Computed values

r2SCAN+rVV10 run on Zr5Sn3 (space group P63/mcm) finished: Wulff shape elongation = 1, flatness of the equilibrium crystal shape = 1.08, fractional area of the dominant set of symmetry-equivalent faces on the Wulff polyhedron = 30 %, weighted surface energy γ̄ (Wulff shape) = 1.837 J/m², nanoparticle formation energy (size 5 nm) = -0.347 eV atom⁻¹, Wulff crystal sphericity = 0.97